Q: What does HSE06 give for Al₄Si (I4/m)?
A: The formation enthalpy is 0.1 eV/atom.

Q: What does rVV10 give for ZrTa3Si4Te4 (I4mm)?
A: The bulk elastic modulus is 55 GPa.

Task: estimate the MACE-MPA-0 (machine-learned potential) result for ZrCr2Mn (F-43m).
Answer: min. optical phonon freq. at Γ (imag. as negative) 166.1 1/cm

Task: estimate the PBEsol result for Zn₃PdAg (C2/c) (external pressure of 2.5 GPa).
Answer: near-Fermi-level density of states (DOS, window half-width ≈ 0.2 eV) 0.281 states/eV per atom

Task: estimate the rev-vdW-DF2 result for InAl3As4 (P3m1).
Answer: V/N 25 Å3/atom

Q: What does r2SCAN give for KBr₂ (R-3m)?
A: The calculated band-gap energy is 2.3 eV.

Q: What does PET-OMat-S (machine-learned potential) give for CuMoO₄-III (remark: not the ground state)?
A: The min. optical phonon freq. at Γ (imag. as negative) is 94.74 1/cm.

Q: What does PBEsol give for In3Al3Sb5As (P3m1) (remark: without LO-TO splitting)?
A: The ω_max(Γ) is 339 1/cm.

Task: estimate the r2SCAN result for ordered Hg₀.₅Cd₀.₅Se (P3m1).
Answer: V/N 29 Å3/atom

Q: What does PBEsol give for SrAlSn₃ (I4mm)?
A: The min. optical phonon freq. at Γ (imag. as negative) is 47.86 1/cm.

Q: What does HSE03 give for HfTiAg (P4/nmm)?
A: The calculated band-gap energy is 0.0 eV.

Q: What does PBEsol give for Sc6Co3RuNi2 (I4mm)?
A: The V/N is 15 Å3/atom.

Q: What does PBEsol give for Al7PAs4Sb2 (R3m)?
A: The V/N is 24 Å3/atom.

Q: What does r2SCAN give for AlPS₃Se (P1)?
A: The V/N is 24 Å3/atom.

Q: What does OFR2 give for RhSbSe (P213) (at 10 GPa)?
A: The V/N is 18 Å3/atom.

Q: What does r2SCAN give for GaScIn2N4 (Cm) (-2% biaxial strain in the (100) plane)?
A: The V/N is 11 Å3/atom.

Task: estimate the vdW-DF-cx result for Sc₂Si₃ (Fdd2).
Answer: near-Fermi-level density of states (DOS, window half-width ≈ 0.2 eV) 0.379 states/eV per atom

Task: estimate the r²SCAN+SOC result for La₂YTi (Pmmm) (in the unit cell of La₂YSc) (remark: doubtful).
Answer: ⟨v_F⟩ 2.330 10⁵ m/s

Q: What does PBEsol+DMFT give for Rh₃Zn₂Sb (P-3m1)?
A: The largest lasting magnetic moment of any d shell in the paramagnetic regime is 0.067 μB, the largest instantaneous d-shell magnetic moment is 1.092 μB and the quasiparticle mass enhancement 1/Z is 1.104.

Q: What does PBEsol give for AuInSn2 (P4/mmm)?
A: The bulk elastic modulus is 57 GPa.

Task: estimate the HSE06 result for Rb6ICl5 (P-62m).
Answer: calculated band-gap energy 5.3 eV

Task: estimate the r2SCAN result for CoPt₄ (I4/m).
Answer: net spin moment 0.7 μB per atom

Q: What does HSE06 give for Hf₃Pt₂ (P-3m1) (remark: without LO-TO splitting)?
A: The ω_max(Γ) is 143 1/cm.

Q: What does HSEsol give for W₃Zn (Pm-3n) (in the unit cell of Nb₃Zn)?
A: The near-Fermi-level density of states (DOS, window half-width ≈ 0.2 eV) is 0.280 states/eV per atom.